DFT results

With rMGGAC, we obtain for Co3N (space group P6322) (-0.75% uniaxial strain along [0001]) a DOS within ~0.2 eV of E<sub>F</sub> of 0.830 states/eV per atom, a near-E<sub>F</sub> spin polarization of -71.03 % and a maximum local spin moment of 1.392 μ_B.
Calculations on Hf<sub>2</sub>InB<sub>2</sub> (space group Cmmm) with HSE06 yield a DOS within ~0.2 eV of E<sub>F</sub> of 0.234 states/eV per atom, a VRH shear modulus G of 94.75 GPa, a VRH-averaged elastic modulus E of 227.9 GPa, a ν<sub>VRH</sub> of 0.202, a longitudinal acoustic velocity (polycrystalline average) of 4.801 km/s and a speed of sound (shear waves, polycrystal) of 2.933 km/s.